4H-SiC in P63mc, B on C's site next to Sc on Si's site, 4H polytype, charge -1, spin 1/2, on the hexagonal site of C and the quasi-cubic site of Si, about Cs symmetry, nucleus: Si with 4 C at 1.86 to 1.89 Å, 4.52 Å from the atom with the most spin, mean of 2 alike by PBEsol on HSE06 geometries (remark: the isotropic part lacks core polarization) → ²⁹Si Fermi contact term -15.5 MHz, A_dip(²⁹Si) (A∥ = A_iso + 2A_dip) -2.35 MHz
Si, defect pair of interstitial manganese and gallium at a substitutional site (Mn_i–Ga_Si), charge 0, spin 2, about Cs symmetry, nucleus: Si with 3 Si at 2.35 to 2.39 Å, 1 Ga at 2.47 Å and 1 Mn at 2.70 Å, 2.7 Å from the atom with the most spin, mean of 2 alike by PBEsol on HSE06 geometries (remark: the isotropic part lacks core polarization) → ²⁹Si Fermi contact term -5.30 MHz, A_dip(²⁹Si) (A∥ = A_iso + 2A_dip) -2.42 MHz
β-Si3N4 in P6_3/m, defect pair of a titanium dopant on a silicon site and antisite silicon on the nitrogen sublattice (TiSi–SiN), charge +3, spin 1, on the N site with 3 Si at a mean 1.74 Å, about Cs symmetry, nucleus: Si with 4 N at 1.72 to 1.80 Å, 3.67 Å from the atom with the most spin, mean of 2 alike by DD-PBE0 on HSE06 geometries (remark: the isotropic part lacks core polarization) → ²⁹Si Fermi contact term -2.76 MHz, A_dip(²⁹Si) (A∥ = A_iso + 2A_dip) -0.42 MHz
C-type Y2O3, defect pair of a zirconium dopant on an yttrium site and a silicon dopant on an yttrium site (ZrY–SiY), charge +1, spin 1/2, on the Y site with 6 O at a mean 2.28 Å and the Y site with 6 O at a mean 2.28 Å, about C1 symmetry, nucleus: Si with 4 O at 1.66 to 1.69 Å, part of the defect, 3.84 Å from the atom with the most spin by PBEsol on HSE06 geometries (remark: this charge is never the stable one; the isotropic part lacks core polarization) → ²⁹Si Fermi contact term -29.0 MHz, A_dip(²⁹Si) (A∥ = A_iso + 2A_dip) -0.80 MHz